[PBEsol] tetragonal MgBeSn2P4 (space group #82): hole mass (harmonic mean over directions) = 0.244 m_e, shear modulus (Hill average) = 35.40 GPa, Young's modulus (Hill average) = 90.66 GPa, elastic constant C11 = 96.55 GPa, elastic constant C12 = 53.62 GPa, elastic constant C13 = 52.90 GPa
[PBEsol] rhombohedral Pb2Sn2SeTe3 (space group #166), (10-10) facet, 5.1 Å film: mean distance to the nearest neighbour = 2.896 Å, distance between the film's outermost nuclei = 4.835 Å, shortest distance between two atoms = 2.658 Å
[PBEsol] AgCu2MnSe4 (space group I-42m): density of states within about 0.4 eV of the Fermi level = 0.527 states/eV per atom, spin polarisation near the Fermi level = 45.38 %, largest spin moment on one atom = 2.621 μB
[rMS-RPBEl] tetragonal YCuIn5 (space group #123): density of states within about 0.4 eV of the Fermi level = 0.415 states/eV per atom